| crystal | case | theory | remark | result |
|---|---|---|---|---|
| amorphous InGaZnO4 (a-InGaZnO4) | O atom (bonded to 1 In, 2 Ga and 1 Zn; 3.96 Å from the defect) at interstitial H (charge -1; as H on metal; nearest metals Ga at 1.6 Å, Ga at 2.1 Å, Zn at 3.3 Å, In at 3.3 Å and Ga at 3.3 Å) | HSE06 on r²SCAN geometries | such values missed their lab check; a learned potential made the glass; usually not the lowest form at this charge | C_Q(¹⁷O) -3.63 MHz |
| amorphous 5:1:3 indium-gallium-zinc oxide | O atom (bonded to 1 In, 1 Ga and 2 Zn; 3.30 Å from the defect) at an O vacancy holding one H (charge -1; as H on metal; the missing O was bonded to 2 In, 1 Ga and 1 Zn; nearest metals In at 1.8 Å, In at 1.9 Å, In at 2.7 Å, In at 3.3 Å and Ga at 3.6 Å) | HSE06 on r²SCAN geometries | such values missed their lab check; a learned potential made the glass; it may ionize in a larger cell; metals trap two of the electrons, and in HSE06 such forms are almost never as stable as charge +1 | C_Q(¹⁷O) 2.40 MHz |
| amorphous 1:1:4 indium-gallium-zinc oxide | O atom (bonded to 1 Ga and 3 Zn; 3.08 Å from the defect) at an O vacancy holding one H (charge +1; as H on metal; the missing O was bonded to 1 Ga and 2 Zn; nearest metals Ga at 1.7 Å, Zn at 1.9 Å, Zn at 2.9 Å, Ga at 3.4 Å and Zn at 3.4 Å) | HSE06 on r²SCAN geometries | such values missed their lab check; a learned potential made the glass | C_Q(¹⁷O) -3.14 MHz |
| amorphous 2:2:1 indium-gallium-zinc oxide | O atom (bonded to 2 In, 1 Ga and 1 Zn; 3.84 Å from the defect) at interstitial H (charge +1; as a hydroxyl; nearest metals Ga at 2.3 Å, Ga at 2.5 Å, Zn at 2.6 Å, In at 2.7 Å and Zn at 3.2 Å) | r²SCAN | such values missed their lab check; a learned potential made the glass | C_Q(¹⁷O) -2.77 MHz; η_Q 0.86 |
| amorphous 1:3:6 indium-gallium-zinc oxide | O atom (bonded to 1 In, 1 Ga and 2 Zn; 2.63 Å from the defect) at an O vacancy (charge 0; the missing O was bonded to 1 Ga and 3 Zn; nearest metals Zn at 1.5 Å, Ga at 1.5 Å, Zn at 2.0 Å, Zn at 2.3 Å and Zn at 3.4 Å) | r²SCAN | such values missed their lab check; a learned potential made the glass | C_Q(¹⁷O) -2.94 MHz; η_Q 0.60 |
| amorphous 10:1:1 indium-gallium-zinc oxide | O atom (bonded to 4 In; 2.96 Å from the defect) at an O vacancy holding two H (charge 0; as two H on metals; the missing O was bonded to 4 In; nearest metals In at 2.1 Å, In at 2.2 Å, In at 2.3 Å, In at 2.3 Å and In at 3.4 Å) | LAK on r²SCAN geometries | such values missed their lab check; a learned potential made the glass | C_Q(¹⁷O) 1.09 MHz |
| amorphous In-Ga oxide (In:Ga = 1:1) | O atom (bonded to 2 In and 1 Ga; 3.46 Å from the defect) at interstitial H (charge -1; as H on metal; nearest metals Ga at 1.6 Å, In at 1.8 Å, Ga at 3.3 Å, In at 3.3 Å and In at 3.5 Å) | LAK on r²SCAN geometries | such values missed their lab check; a learned potential made the glass; usually not the lowest form at this charge; includes a lasting rearrangement of the glass | C_Q(¹⁷O) 4.77 MHz |